Ca3Ga3Al2 intermetallic in Cmcm / DFT (r2SCAN) / net magnetization: 0.00 μ_B/atom
SrAu2SnSe4 in I222 / HSE06+D3 / net magnetization: 0.00 μ_B/atom